DFT results

compound; system; method; remark; result
α-cristobalite SiO2(101) with 4.9 single silanols per nm²; "band of the O-H stretch of weakly hydrogen-bonded OH bonded to Si (the higher in wavenumber of 2 such; one mode per cell) at the reacting site before the step In-O-H* + HfCl4 → In-O-HfCl3* + HCl (earlier: InMe3 binds at O-H and loses Me as CH4, then H2O replaces the grafted group's Me with OH, releasing CH4 (twice)), 1.6 nm² cell"; rev-vdW-DF2; not checked against measurements; per-cell infrared absorption intensity for light polarized normal to the surface 2.3 km/mol
a-Si3N4 surface (4.3 NH2 nm⁻², 4.3 NH nm⁻²); band of the antisymmetric N-H stretch of hydrogen-bonded NH2 bonded to Si (one mode per cell) at the reacting site after the step N-H* + SiMe3(NMe2) → N-SiMe3* + HNMe2, slab model with a cell area of 1.2 nm²; rev-vdW-DF2; "not checked against measurements; one small patch, and a learned potential made the glass; the product may have lower forms"; per-cell infrared absorption intensity for light polarized normal to the surface 1.2 km/mol
Si(111) covered with hydrogen except at the reacting site; band of the Si-H stretch of SiH bonded to three Si (2 modes per cell) beside the reacting site before the step SiHCl3(g) → SiHCl2* + Cl* (at two neighbouring top atoms (bare Si and bare Si)), slab model with a cell area of 1.2 nm²; r2SCAN+rVV10; not checked against measurements; per-cell infrared absorption intensity for light polarized normal to the surface 28 km/mol
clean Cu(111); "band of the rock of CH3 bonded to N (the 2nd highest in wavenumber of 3 such; one mode per cell) at the reacting site after the step SiMe3(NMe2) → SiMe3* + NMe2*, slab model with a cell area of 0.9 nm²"; rev-vdW-DF2; "not checked against measurements; the product may have lower forms"; per-cell infrared absorption intensity for light polarized normal to the surface 0.0 km/mol
amorphous InGaZnO4 surface model (OH coverage = 6.9 nm⁻²); band of the Al-Cl stretch of Cl bonded to Al (one mode per cell) at the reacting site after the step O-AlCl2* + H2O → O-AlCl(OH)* + HCl (earlier: AlCl3 monomer binds at O-H and loses Cl as HCl), slab model with a cell area of 1.2 nm²; r2SCAN+rVV10; "not checked against measurements; one small patch, and a learned potential made the glass; noisy force constants; the product may have lower forms"; per-cell infrared absorption intensity for light polarized normal to the surface 15 km/mol
hydroxylated α-Al2O3(0001) slab bearing 15.3 bridging OH per square nanometer of surface; "band of the Al-O stretch of OH bonded to two Al (mixed with the bend of OH bonded to two Al; one mode per cell) at the reacting site after the step O-H* + SiPh(OMe)3 → O-SiPh(OMe)2* + MeOH, slab model with a cell area of 1.4 nm²"; PBEsol; "not checked against measurements; the product may have lower forms; less sure, as it couples to atoms that were held; rough, from few k-points"; integrated IR absorption intensity per cell, summed over both in-plane polarisations 51 km/mol
(-111) facet of monoclinic HfO2 hydroxylated to 2.3 terminal and 2.3 bridging OH sites per nm²; "band of the torsion of OH bonded to Hf (mixed with the motion of the slab's own bonds; one mode per cell) at the reacting site before the step O-H* + RuCp2 → O-Ru(C5H5)* + CpH, slab model with a cell area of 1.3 nm²"; PBEsol; "not checked against measurements; less sure, as it couples to atoms that were held"; per-cell infrared absorption intensity for light polarized normal to the surface 24 km/mol